Relaxed structures from a DFT study of these cases:
- N on Si's site with added H near the interface of Si3N4 on Si(001)
- N on Si's site near the interface of Si3N4 on Si(001)

They can include metastable forms and reference structures, such as a clean host or a free molecule. Learned potentials proposed many of the starting structures, and made any amorphous part.

A periodic cell (H18N73Si162, charge -2, net moment 1 μB), relaxed in r2SCAN:
253
Lattice="11.5491 0 0 0 11.5491 0 0.5542 0.4135 28.1478" pbc="T T T"
N 6.827 3.535 0.005
Si 6.544 8.953 0.007
N 11.37 5.059 0.101
N 6.522 10.639 0.094
H 0.064 6.023 0.296
N 4.008 3.983 0.416
N 4.133 0.247 0.534
Si 9.7 0.451 0.772
Si 9.74 8.462 0.895
Si 9.894 4.566 0.986
Si 2.462 3.484 1.127
Si 5.606 3.804 1.19
Si 2.53 11.528 1.209
Si 2.838 7.699 1.355
Si 5.618 11.414 1.383
Si 5.235 7.818 1.548
Si 9.979 2.346 2.212
Si 2.141 5.641 2.385
Si 9.789 6.381 2.392
Si 5.902 5.782 2.523
Si 9.676 10.169 2.456
Si 5.989 1.905 2.556
Si 2.192 9.627 2.574
Si 2.283 1.803 2.687
Si 5.739 9.668 2.915
Si 8.051 2.099 3.715
Si 0.197 5.986 3.741
Si 0.219 2.088 3.794
Si 7.903 5.983 3.793
Si 0.132 9.815 3.78
Si 4.001 5.707 3.924
Si 7.867 9.781 3.934
Si 4.164 1.873 4.058
Si 3.879 9.671 4.23
Si 7.993 3.989 5.144
Si 0.222 0.152 5.216
Si 7.954 0.192 5.232
Si 0.237 4.019 5.157
Si 0.225 7.852 5.182
Si 4.112 3.849 5.345
Si 7.907 7.822 5.258
Si 4.008 7.633 5.353
Si 4.062 11.602 5.509
Si 2.131 3.909 6.618
Si 6.104 3.906 6.612
Si 9.889 3.924 6.574
Si 6.005 7.733 6.641
Si 9.866 7.754 6.591
Si 9.872 11.622 6.631
Si 2.085 7.734 6.66
Si 2.078 11.64 6.722
Si 6.081 11.629 6.709
Si 9.904 2.006 8
Si 2.158 5.81 8.012
Si 6.103 5.809 8.003
Si 9.907 5.823 7.975
Si 6.062 9.647 8.017
Si 2.159 9.653 8.019
Si 9.892 9.658 7.994
Si 2.145 2.021 8.051
Si 6.083 2.01 8.055
Si 4.145 5.786 9.31
Si 0.254 1.978 9.433
Si 4.116 1.978 9.383
Si 8.013 1.959 9.436
Si 0.257 5.782 9.387
Si 8.022 5.793 9.402
Si 0.264 9.6 9.402
Si 4.116 9.621 9.357
Si 7.978 9.601 9.399
Si 4.141 3.917 10.742
Si 4.186 7.662 10.715
Si 0.312 11.541 10.729
Si 4.142 11.544 10.7
Si 0.29 3.905 10.806
Si 8.022 3.889 10.821
Si 0.308 7.664 10.8
Si 8.039 7.687 10.818
Si 8.008 11.523 10.764
Si 2.247 3.908 12.148
Si 6.043 3.874 12.138
Si 2.294 7.558 12.107
Si 6.078 7.622 12.146
Si 2.247 11.485 12.093
Si 6.04 11.511 12.091
Si 9.972 11.47 12.104
Si 9.958 3.889 12.209
Si 9.969 7.706 12.226
Si 9.973 1.85 13.402
Si 2.294 1.919 13.375
Si 5.982 1.907 13.424
Si 2.402 9.479 13.391
Si 6.176 9.563 13.456
Si 6.009 5.729 13.623
Si 9.923 5.806 13.646
Si 10.159 9.628 13.617
Si 2.272 5.739 13.693
Si 7.979 1.884 14.611
Si 0.394 1.897 14.698
Si 4.269 9.479 14.837
Si 8.124 9.624 14.794
Si 4.099 1.871 14.894
Si 7.94 5.744 14.983
Si 0.693 9.331 14.952
Si 0.3 5.807 15.062
Si 4.172 5.636 15.213
N 0.778 0.752 15.921
Si 7.94 11.618 16.036
Si 7.853 3.648 16.111
Si 11.62 3.73 16.053
Si 4.077 11.408 16.134
Si 8.062 7.762 16.224
Si 1.744 10.903 16.361
Si 4.384 7.703 16.468
Si 3.971 3.549 16.624
Si 0.471 7.63 16.602
H 9.976 9.786 17.121
Si 9.721 3.141 17.384
Si 9.935 8.321 17.432
Si 11.679 0.715 17.499
Si 6.077 11.546 17.479
Si 6.319 8.375 17.625
Si 9.413 0.726 17.739
Si 6.146 3.101 17.67
Si 1.614 3.328 17.717
N 3.58 7.551 18.04
N 1.039 10.838 17.959
N 6.306 10.015 18.272
N 6.256 1.45 18.499
N 0.904 1.906 18.487
Si 1.969 7.764 18.609
N 9.781 4.099 18.901
N 6.644 4.257 18.924
N 1.28 4.608 18.871
N 6.134 7.301 18.976
H 6.947 10.095 19.087
N 4.092 5.168 19.34
Si 4.537 6.864 19.349
H 6.913 7.132 19.599
Si 1.067 10.38 19.617
Si 8.199 4.087 19.686
Si 11.311 4.395 19.769
Si 10.205 8.353 19.756
N 2.167 9.128 19.772
H 11.247 7.326 19.902
Si 9.71 11.148 19.857
Si 2.469 5.168 20.009
N 10.966 9.913 19.96
N 1.874 6.766 20.057
Si 0.543 1.532 20.165
Si 6.41 1.676 20.247
Si 5.36 4.322 20.151
N 10.521 0.946 20.526
N 8.344 10.525 20.522
H 9.848 1.695 20.677
N 7.801 2.648 20.662
N 5.088 2.746 20.68
N 0.429 3.104 20.729
N 1.515 11.714 20.707
H 3.916 10.399 20.812
N 9.043 7.843 20.987
Si 2.582 8.023 21.049
N 8.321 5.098 21.098
N 4.169 7.321 21.062
N 10.923 5.263 21.274
H 5.841 8.496 21.409
N 5.916 0.618 21.537
N 5.66 5.179 21.637
Si 8.151 9.302 21.63
N 2.874 4.688 21.674
H 6.479 5.772 21.673
Si 9.486 6.26 21.684
N 3.875 10.549 21.823
N 6.424 9.198 21.862
Si 8.227 3.653 22.021
Si 4.823 1.871 22.137
Si 11.178 3.689 22.083
Si 4.176 5.882 22.121
Si 2.556 11.662 22.113
N 3.09 1.761 22.277
Si 5.589 10.632 22.285
N 9.74 2.938 22.43
H 11.336 8.874 22.366
Si 2.415 3.313 22.702
N 2.205 8.292 22.676
H 10.912 11.689 22.765
N 11.134 8.02 22.879
N 0.765 3.199 23.22
N 8.83 9.553 23.291
N 9.217 6.444 23.433
Si 1.025 7.543 23.636
N 7.889 3.845 23.737
N 2.021 11.003 23.677
N 5.373 2.102 23.795
Si 9.714 8.123 23.806
N 10.811 11.582 23.778
N 8.168 1.005 23.856
Si 9.051 2.476 23.919
N 4.133 6.113 23.852
N 1.306 5.927 23.994
Si 2.572 9.376 24.001
N 5.953 10.919 23.993
N 3.062 3.677 24.244
H 4.301 7.975 24.157
Si 9.152 11.112 24.154
Si 6.526 0.954 24.427
Si 8.318 5.361 24.485
H 0.524 5.464 24.45
N 4.179 8.934 24.483
Si 2.754 5.33 24.685
Si 0.74 11.629 24.705
Si 11.945 2.839 24.821
N 6.977 6.352 24.869
Si 4.389 2.89 25.003
Si 5.406 5.747 24.959
N 1.344 8.55 25.024
N 10.24 2.573 25.073
Si 5.425 9.829 25.206
N 1.248 1.567 25.499
N 10.086 8.434 25.508
N 5.159 4.237 25.727
N 8.779 10.878 25.846
N 11.901 4.183 25.878
N 9.061 4.934 26.013
Si 11.67 9.075 26.118
N 11.903 10.757 26.075
N 6.535 1.053 26.179
Si 10.269 3.79 26.242
N 3.879 1.807 26.267
N 6.944 8.872 26.263
Si 8.798 9.255 26.315
N 2.751 5.41 26.439
Si 6.711 7.122 26.424
N 5.112 6.613 26.526
N 4.663 10.621 26.477
Si 2.266 1.767 26.91
H 3.916 10.114 26.93
Si 7.962 0.412 27.016
Si 4.984 0.683 26.953
Si 4.386 5.136 27.028
Si 1.377 4.635 27.141
H 10.237 3.296 27.619
Si 8.534 5.113 27.682
N 7.713 6.599 27.679
Si 11.986 11.081 27.76
N 8.999 1.337 27.906
N 2.025 3.233 27.91
N 11.613 9.244 27.916
N 8.835 9.006 28.024
N 2.015 11.919 27.96
H 7.74 2.987 28.109
H 8.314 7.327 28.06
H 2.989 8.266 28.074

A periodic cell (H18N73Si162, charge -2, net moment 1 μB), relaxed in r2SCAN:
253
Lattice="11.5491 0 0 0 11.5491 0 0.5542 0.4135 28.1478" pbc="T T T"
N 6.849 3.524 0.028
Si 6.569 8.942 0.03
N 11.394 5.036 0.096
N 6.56 10.629 0.121
H 0.084 6.003 0.279
N 4.03 3.956 0.446
N 4.158 0.231 0.558
Si 9.721 0.446 0.796
Si 9.746 8.456 0.936
Si 9.921 4.546 0.986
Si 2.476 3.472 1.137
Si 5.628 3.796 1.211
Si 2.551 11.522 1.225
Si 2.832 7.711 1.337
Si 5.644 11.407 1.403
Si 5.23 7.821 1.548
Si 9.98 2.347 2.225
Si 2.137 5.654 2.364
Si 9.784 6.375 2.384
Si 5.896 5.793 2.521
Si 9.658 10.174 2.477
Si 5.995 1.905 2.573
Si 2.181 9.63 2.575
Si 2.281 1.803 2.696
Si 5.731 9.667 2.928
Si 8.046 2.126 3.727
Si 0.196 6.025 3.725
Si 0.219 2.116 3.797
Si 7.891 6.017 3.788
Si 0.12 9.848 3.783
Si 3.984 5.743 3.909
Si 7.848 9.808 3.953
Si 4.157 1.902 4.062
Si 3.859 9.701 4.228
Si 7.96 4.033 5.129
Si 0.211 4.065 5.133
Si 0.19 0.189 5.213
Si 7.918 0.228 5.234
Si 0.191 7.889 5.173
Si 4.077 3.893 5.322
Si 3.974 7.669 5.344
Si 7.874 7.849 5.264
Si 4.024 0.087 5.501
Si 9.857 3.994 6.54
Si 9.833 0.134 6.623
Si 2.095 3.978 6.592
Si 6.06 3.976 6.581
Si 5.958 7.788 6.637
Si 9.832 7.808 6.588
Si 6.034 0.134 6.694
Si 2.041 0.154 6.713
Si 2.05 7.796 6.65
Si 2.076 2.098 8.025
Si 6.004 2.084 8.001
Si 9.84 2.092 7.963
Si 2.1 5.871 7.998
Si 6.028 5.866 7.992
Si 9.856 5.876 7.962
Si 2.102 9.72 8.01
Si 6.002 9.713 8.007
Si 9.837 9.723 7.984
Si 4.049 2.08 9.342
Si 4.071 5.853 9.315
Si 4.055 9.713 9.349
Si 7.921 2.078 9.355
Si 11.727 2.078 9.396
Si 0.202 5.848 9.374
Si 7.953 5.872 9.364
Si 0.202 9.69 9.388
Si 7.917 9.698 9.378
Si 4.111 7.746 10.697
Si 0.222 11.654 10.689
Si 4.055 11.666 10.661
Si 7.923 11.676 10.675
Si 4.025 3.978 10.753
Si 7.885 3.976 10.772
Si 11.753 3.979 10.801
Si 0.237 7.744 10.763
Si 7.964 7.77 10.766
Si 2.154 11.642 12.047
Si 9.85 11.649 12.03
Si 5.981 11.672 12.01
Si 5.926 4.004 12.149
Si 9.813 3.954 12.125
Si 2.21 7.667 12.081
Si 6.016 7.719 12.111
Si 2.139 3.933 12.191
Si 9.885 7.794 12.166
Si 2.315 9.649 13.282
Si 6.108 9.719 13.317
Si 5.887 2.021 13.413
Si 9.903 1.988 13.408
Si 2.108 1.961 13.501
Si 9.741 5.855 13.528
Si 10.002 9.787 13.468
Si 2.179 5.832 13.636
Si 5.837 5.874 13.658
Si 7.899 1.96 14.589
Si 4.236 9.623 14.657
Si 0.497 9.718 14.728
Si 8.016 9.709 14.709
Si 11.68 5.825 14.842
Si 11.755 1.867 14.876
Si 4.015 1.997 14.902
Si 7.812 5.82 14.959
Si 3.972 5.936 15.285
N 1.177 10.885 15.798
Si 11.631 3.829 16.034
Si 11.599 7.805 16.001
Si 8.024 11.669 15.995
Si 7.854 3.705 16.115
Si 4.247 11.531 16.071
Si 7.775 7.868 16.173
Si 3.94 3.699 16.603
Si 3.818 8.164 16.627
Si 2.449 10.257 16.888
Si 0.522 0.413 17.099
H 9.778 9.749 17.24
Si 9.783 3.139 17.329
Si 9.741 8.247 17.371
Si 6.182 11.638 17.417
Si 9.755 0.644 17.471
Si 5.974 8.548 17.56
Si 6.138 3.187 17.658
Si 1.656 3.356 17.671
N 3.326 7.388 18.211
H 0.68 7.837 18.189
N 1.425 10.78 18.173
N 1.049 1.795 18.283
N 6.246 10.128 18.283
N 6.296 1.524 18.471
N 9.796 4.05 18.892
N 1.309 4.602 18.898
N 5.963 7.382 18.868
N 6.655 4.299 18.965
Si 1.876 7.704 19.022
H 7.016 10.088 18.965
H 6.828 6.961 19.175
N 4.08 5.104 19.432
Si 4.455 6.798 19.37
Si 9.867 11.125 19.593
Si 8.226 4.066 19.682
Si 11.334 4.332 19.743
Si 9.806 8.688 19.721
Si 1.205 10.32 19.776
N 11.09 9.849 19.859
Si 0.629 1.448 19.998
Si 2.456 5.1 20.125
N 2.238 9.055 20.108
Si 6.425 1.682 20.214
Si 5.382 4.288 20.198
N 8.649 10.026 20.179
N 10.564 0.888 20.399
N 1.796 6.665 20.402
H 9.912 1.666 20.455
N 7.832 2.613 20.642
N 0.455 2.995 20.64
N 5.108 2.703 20.702
N 1.541 11.695 20.816
H 3.924 10.262 20.919
N 9.181 7.729 21.042
N 8.378 5.045 21.114
N 4.223 7.214 21.146
H 6.033 8.664 21.107
N 10.978 5.155 21.276
Si 2.66 7.908 21.293
N 6.015 0.587 21.533
Si 8.257 9.181 21.645
N 5.738 5.083 21.706
H 6.508 5.74 21.684
Si 9.575 6.151 21.706
N 2.945 4.575 21.752
N 6.536 9.213 21.805
N 3.955 10.516 21.91
Si 8.28 3.591 22.012
Si 11.237 3.552 22.029
Si 4.896 1.824 22.16
Si 4.246 5.779 22.175
Si 2.615 11.616 22.192
Si 5.666 10.616 22.303
N 3.176 1.693 22.35
N 9.785 2.842 22.412
H 11.459 8.828 22.416
Si 2.482 3.228 22.759
H 10.985 11.636 22.787
N 2.332 8.223 22.891
N 11.245 8.002 22.964
N 0.814 3.106 23.198
N 8.912 9.533 23.262
N 9.296 6.4 23.454
N 7.965 3.805 23.735
N 5.438 2.06 23.822
Si 1.098 7.506 23.775
Si 9.792 8.082 23.822
N 2.079 10.945 23.766
N 10.867 11.541 23.799
N 8.222 0.965 23.87
Si 9.109 2.435 23.916
N 4.191 6.037 23.898
N 1.355 5.875 24.043
N 6.042 10.862 24.013
H 4.388 7.953 24.194
Si 2.648 9.336 24.16
Si 9.21 11.088 24.174
N 3.087 3.611 24.311
Si 6.585 0.913 24.45
Si 8.377 5.319 24.494
H 0.571 5.385 24.461
N 4.26 8.876 24.604
Si 2.806 5.275 24.718
Si 0.781 11.59 24.749
Si 11.992 2.799 24.816
N 7.034 6.309 24.887
Si 4.441 2.84 25.035
Si 5.467 5.688 24.992
N 10.29 2.533 25.077
N 1.4 8.505 25.176
Si 5.518 9.791 25.256
N 1.283 1.533 25.523
N 10.112 8.41 25.535
N 5.214 4.182 25.765
N 11.946 4.143 25.876
N 8.811 10.846 25.859
N 9.102 4.884 26.03
N 11.899 10.741 26.121
N 6.577 1.027 26.199
Si 11.688 9.057 26.191
N 3.917 1.767 26.294
Si 10.319 3.744 26.251
N 6.982 8.845 26.279
Si 8.828 9.229 26.341
Si 6.763 7.085 26.441
N 2.798 5.377 26.47
N 4.733 10.596 26.509
N 5.174 6.559 26.558
Si 2.299 1.742 26.925
Si 5.026 0.657 26.98
H 3.991 10.076 26.957
Si 8.001 11.94 27.034
Si 1.411 4.606 27.145
Si 4.428 5.095 27.053
H 10.311 3.267 27.634
Si 8.572 5.08 27.692
N 7.775 6.579 27.693
Si 12.006 11.076 27.801
N 9.036 1.327 27.909
N 2.05 3.207 27.923
N 8.856 8.992 28.05
N 11.626 9.241 27.977
N 2.04 11.899 27.979
H 7.748 2.971 28.124
H 8.373 7.306 28.075
H 3 8.294 28.054

A periodic cell (H18N73Si162, charge -2, net moment 1 μB), relaxed in r2SCAN:
253
Lattice="11.5491 0 0 0 11.5491 0 0.5542 0.4135 28.1478" pbc="T T T"
N 6.84 3.541 0.02
Si 6.563 8.961 0.033
N 11.385 5.056 0.101
N 6.544 10.647 0.109
H 0.094 6.012 0.316
N 4.024 3.963 0.441
N 4.147 0.248 0.549
Si 9.712 0.459 0.799
Si 9.743 8.469 0.929
Si 9.912 4.564 0.996
Si 2.469 3.482 1.142
Si 5.622 3.804 1.21
Si 2.54 11.531 1.222
Si 2.827 7.71 1.332
Si 5.63 11.419 1.4
Si 5.224 7.822 1.54
Si 9.976 2.36 2.232
Si 2.132 5.655 2.369
Si 9.782 6.389 2.392
Si 5.894 5.793 2.522
Si 9.659 10.185 2.47
Si 5.988 1.911 2.573
Si 2.174 9.628 2.562
Si 2.267 1.806 2.696
Si 5.725 9.668 2.916
Si 8.04 2.12 3.727
Si 0.192 6.012 3.735
Si 0.209 2.112 3.813
Si 7.889 6.004 3.789
Si 0.118 9.836 3.777
Si 3.98 5.73 3.907
Si 7.846 9.797 3.935
Si 4.146 1.889 4.056
Si 3.852 9.68 4.214
Si 7.958 4.018 5.142
Si 0.191 0.169 5.217
Si 7.92 0.208 5.225
Si 0.21 4.061 5.161
Si 0.201 7.878 5.178
Si 4.071 3.874 5.322
Si 3.974 7.651 5.341
Si 7.877 7.841 5.255
Si 4.021 11.611 5.487
Si 9.829 0.098 6.621
Si 6.046 3.945 6.588
Si 2.104 3.952 6.615
Si 9.85 3.98 6.567
Si 5.963 7.76 6.626
Si 9.835 7.786 6.579
Si 2.047 0.115 6.713
Si 2.057 7.765 6.654
Si 6.031 11.643 6.678
Si 6.006 2.034 7.99
Si 2.102 2.054 8.027
Si 9.86 2.05 7.959
Si 6.022 5.841 7.986
Si 2.119 5.854 8.016
Si 9.83 5.88 7.981
Si 2.116 9.683 8.015
Si 5.999 9.676 7.999
Si 9.834 9.684 7.986
Si 7.932 2.032 9.327
Si 4.094 5.86 9.346
Si 0.205 1.996 9.392
Si 4.07 2.015 9.357
Si 0.2 5.801 9.358
Si 7.91 5.877 9.393
Si 0.207 9.618 9.38
Si 7.905 9.646 9.378
Si 4.066 9.666 9.363
Si 7.955 11.628 10.645
Si 4.103 3.949 10.715
Si 7.939 3.928 10.732
Si 0.268 11.563 10.697
Si 4.098 11.595 10.695
Si 0.235 3.913 10.761
Si 4.088 7.746 10.779
Si 11.753 7.675 10.764
Si 7.818 7.767 10.841
Si 9.877 11.525 12
Si 6.05 11.701 12.01
Si 9.861 3.827 12.098
Si 2.203 3.892 12.092
Si 6.009 4.04 12.103
Si 2.161 7.587 12.12
Si 9.798 7.643 12.095
Si 2.196 11.49 12.085
Si 5.885 7.892 12.347
Si 2.293 1.918 13.348
Si 9.996 1.839 13.388
Si 6.031 2.075 13.36
Si 2.111 9.502 13.422
Si 9.86 9.604 13.352
Si 9.743 5.714 13.482
Si 2.162 5.7 13.617
Si 6.064 10.016 13.641
Si 5.885 5.858 13.657
Si 8.012 1.893 14.601
Si 0.447 1.781 14.731
Si 11.695 9.229 14.686
Si 4.161 1.858 14.798
Si 11.655 5.643 14.802
Si 8.072 9.661 14.781
Si 7.859 5.763 14.951
Si 4.018 5.656 15.202
Si 4.844 11.229 15.447
Si 3.275 9.558 15.458
N 0.971 0.602 15.899
Si 11.664 3.667 16.039
Si 8.223 11.626 16.042
Si 7.88 3.66 16.099
Si 0.425 7.453 16.167
Si 7.992 7.778 16.212
Si 1.325 10.437 16.247
Si 3.99 3.53 16.589
Si 4.083 7.681 16.577
H 10.079 9.612 17.183
Si 6.308 11.53 17.345
Si 9.773 3.166 17.367
Si 9.986 8.118 17.374
Si 0.457 0.721 17.52
Si 6.156 8.362 17.524
Si 6.172 3.103 17.64
Si 9.701 0.762 17.676
Si 1.697 3.403 17.735
N 1.203 10.765 17.983
N 3.417 7.469 18.192
N 6.244 10.006 18.184
N 6.29 1.429 18.436
H 0.597 8.046 18.448
N 1.138 1.911 18.533
N 9.809 4.098 18.905
N 6.653 4.245 18.932
N 1.306 4.668 18.91
N 6.058 7.322 18.926
Si 1.922 7.778 18.965
H 6.896 9.989 18.978
N 4.081 5.145 19.409
Si 4.509 6.832 19.406
H 6.893 7.025 19.411
Si 8.222 4.07 19.679
Si 9.82 8.712 19.707
Si 1.199 10.336 19.665
Si 9.886 11.173 19.734
Si 11.336 4.393 19.773
N 11.094 9.895 19.93
N 2.319 9.143 20.024
Si 2.465 5.166 20.122
Si 0.641 1.519 20.186
Si 6.419 1.664 20.191
Si 5.368 4.283 20.16
N 8.645 10.064 20.196
N 1.852 6.748 20.356
N 10.587 0.929 20.567
N 7.824 2.617 20.642
H 9.924 1.694 20.672
N 5.092 2.694 20.654
N 0.457 3.092 20.721
N 1.584 11.698 20.751
H 3.948 10.332 20.89
N 9.147 7.76 21.026
N 8.353 5.067 21.102
N 4.254 7.264 21.149
H 5.983 8.611 21.214
N 10.96 5.24 21.286
Si 2.694 7.999 21.251
N 6.004 0.597 21.523
Si 8.245 9.2 21.647
N 2.935 4.621 21.74
N 5.716 5.085 21.67
H 6.519 5.701 21.672
Si 9.538 6.196 21.702
N 6.527 9.23 21.814
N 3.956 10.534 21.894
Si 8.248 3.62 22.016
Si 4.878 1.839 22.137
Si 11.218 3.662 22.086
Si 4.247 5.808 22.172
Si 2.616 11.624 22.174
N 3.147 1.722 22.322
Si 5.662 10.633 22.31
N 9.771 2.917 22.425
H 11.434 8.845 22.388
Si 2.465 3.265 22.752
N 2.317 8.269 22.849
H 10.968 11.676 22.785
N 11.228 8.022 22.944
N 0.801 3.162 23.225
N 8.908 9.563 23.255
N 9.269 6.431 23.446
N 7.93 3.834 23.738
Si 1.092 7.535 23.741
N 2.072 10.975 23.746
N 5.42 2.077 23.8
Si 9.784 8.111 23.818
N 10.859 11.574 23.796
N 8.214 0.997 23.857
Si 9.09 2.474 23.925
N 4.19 6.065 23.889
N 1.353 5.906 24.036
N 6.036 10.887 24.012
Si 2.638 9.363 24.144
H 4.378 7.975 24.183
Si 9.203 11.118 24.172
N 3.091 3.641 24.293
Si 6.576 0.938 24.443
Si 8.358 5.349 24.498
H 0.574 5.436 24.491
N 4.253 8.905 24.578
Si 2.802 5.302 24.715
Si 0.775 11.618 24.743
Si 11.977 2.827 24.834
N 7.019 6.341 24.884
Si 4.434 2.862 25.025
Si 5.458 5.713 24.995
N 10.273 2.565 25.081
N 1.391 8.531 25.145
Si 5.512 9.81 25.254
N 1.277 1.558 25.519
N 10.105 8.436 25.525
N 5.207 4.203 25.756
N 8.799 10.87 25.85
N 11.931 4.174 25.885
N 9.089 4.914 26.027
N 11.901 10.761 26.11
N 6.568 1.053 26.189
Si 11.685 9.078 26.179
N 3.909 1.788 26.281
Si 10.302 3.776 26.259
N 6.971 8.868 26.267
Si 8.819 9.253 26.334
Si 6.749 7.112 26.442
N 2.791 5.394 26.464
N 4.717 10.619 26.495
N 5.162 6.578 26.556
Si 2.294 1.761 26.925
Si 7.991 0.413 27.032
Si 5.016 0.678 26.975
H 3.989 10.095 26.961
Si 4.421 5.109 27.053
Si 1.404 4.627 27.153
H 10.286 3.284 27.635
Si 8.561 5.104 27.697
N 7.764 6.603 27.689
Si 11.999 11.093 27.796
N 9.031 1.343 27.904
N 2.045 3.224 27.918
H 2.992 8.283 28.047
N 8.849 9.014 28.04
N 11.62 9.254 27.961
N 2.035 11.916 27.969
H 7.745 2.991 28.117
H 8.36 7.329 28.075
